With HSE06, we obtain for Mo$_{2}$NbSi$_{8}$W (No. 123) (remark: without LO-TO splitting) a highest optical phonon frequency at Γ of 446 1/cm.